Calculated properties

GeP2 (Pmc2_1, no. 26) (temperature: 300, bands: hse06, carriers: holes, doping: 19) was studied in strained cells' levels (r²SCAN, without spin-orbit coupling), where its valence-band deformation potential equals 2.4 eV.
Ge2BiP3 (Pnma, no. 62) (temperature: 300, bands: hse06, carriers: holes, doping: 19) was studied in strained cells' levels (r²SCAN, without spin-orbit coupling), where its valence-band deformation potential equals 2.3 eV.
WTiK2N4 (I-4, no. 82) (temperature: 300, bands: hse06, carriers: holes, doping: 19) was studied in strained cells' levels (r²SCAN, without spin-orbit coupling), where its valence-band deformation potential equals 3.2 eV.
NaScS2 (R-3m) (temperature: 300, bands: hse06, carriers: holes, doping: 19) was studied in strained cells' levels (r²SCAN, without spin-orbit coupling), where its valence-band deformation potential equals 2.7 eV.
ZnBe2S3 (Cc) was studied in strained cells' levels (r²SCAN, without spin-orbit coupling), where its valence-band deformation potential equals 1.9 eV.
Al2AgAsSe2 (I-4m2, no. 119) (temperature: 300, carriers: holes, doping: 19) was studied in r2SCAN, where its valence-band deformation potential equals 2.1 eV and its electronic contribution to the dielectric constant as entered in AMSET equals 6.7.
Within strained cells' levels (r²SCAN, without spin-orbit coupling), NbHS2 (P6_3/mmc, no. 194) (temperature: 300, bands: hse06, carriers: holes, doping: 19) is found to have a valence-band deformation potential of 1.4 eV.
Within strained cells' levels (r²SCAN, without spin-orbit coupling), BiYBr6 (P312, no. 149) (temperature: 300, bands: hse06, carriers: holes, doping: 19) is found to have a valence-band deformation potential of 0.8 eV.
Within strained cells' levels (r²SCAN, without spin-orbit coupling), pre-perovskite TiPbO3 (I4/m, no. 87) (temperature: 300, bands: hse06, carriers: holes, doping: 19) is found to have a valence-band deformation potential of 0.6 eV.
Within strained cells' levels (r²SCAN, without spin-orbit coupling), ZnSr2N2 (I4/mmm, no. 139) (temperature: 300, bands: hse06, carriers: holes, doping: 19) is found to have a valence-band deformation potential of 2.0 eV.